Computed values

r2SCAN gives MgPb3TeS2Se (P1, No. 1) (remark: doubtful: it includes the strain energy of another functional's geometry) a ΔE_mix vs. Cm MgPb3S3Se and Cm MgPb3Te3Se of 37.38 meV atom⁻¹.